Calculated properties

LDA run on Cd2STe2Zn (#156) (remark: without LO-TO splitting) finished: ω_max(Γ) = 280 1/cm
r2SCAN run on CaTi2N3 (Immm) finished: bulk resistivity at room temperature = 48.1 μΩ-cm
HSE06+D3 run on AlBr2Cl4Lu (#1) finished: density ρ = 3.704 g/cm^3, mean nearest-neighbour distance = 2.409 Å, a-axis length = 6.459 Å, b = 6.593 Å, unit-cell parameter c = 6.472 Å, average distance between Cl and its 2 nearest neighbours = 2.466 Å
HSE12 run on RuSnZr (#189) (remark: doubtful) finished: calculated band gap = 0.34 eV
OFR2 run on Au2Ba2In (#71) finished: formation energy from the elements = -0.68 eV/atom
r2SCAN run on CN5Ti6 (#155) finished: volume = 9.9 Å³ per atom
r2SCAN run on AgAuNi2Si4Sr2 (#21) finished: volume = 18.2 Å³ per atom
PBEsol run on AsCd4Cl2Sb (#82) (remark: doubtful) finished: harmonic mean of the directional hole effective masses = 1.504 mₑ
r2SCANh run on As4Ge2HgMg (#82) finished: calculated E_g^dir = 0.799 eV
GFN1-xTB (tight binding) run on rutile O2Ru, +3% (110) biaxial strain, out-of-plane dimension fixed finished: strain energy = 22.87 meV atom⁻¹, half-trace of the in-plane stress tensor (compression negative) = 10.48 GPa
sX-LDA run on Ag2BInS4 (#82), +3% (001) biaxial strain, out-of-plane dimension fixed finished: calculated band gap = 1.78 eV
evGW@r2SCAN run on AlN3Sc2 (#71), under 2.5 GPa finished: calculated E_g^dir = 3.223 eV
MACE-MPA-0 (machine-learned potential) run on Lu3N3O4Si2 (#119) finished: volume = 10.3 Å³ per atom
LDA run on WAg2Cu (P4/mmm) finished: volume = 14.6 Å³ per atom
r2SCAN run on Cs2Sb2SeTe3 (#1) (remark: without LO-TO splitting) finished: ω_max(Γ) = 224 1/cm
LDA run on KPbSb (P4/nmm) finished: density of electronic states g(E) within roughly 0.2 eV on either side of the Fermi level = 0.368 states/eV per atom